Computed values

Calculations on YScAlN₃ (space group C2/c, No. 15) with PBEsol (remark: doubtful: the cell and its end members may not have kept one structure) yield a formation energy referenced to the Immm phases of Sc₂AlN₃ and Y₂AlN₃ of 32.77 meV/atom. Calculations on YSc₃Al₂N₆ (space group C2, No. 5) with HSE06 (remark: doubtful: it includes the strain energy of another functional's geometry) yield a formation energy referenced to the Immm phases of Sc₂AlN₃ and Y₂AlN₃ of 26.87 meV/atom.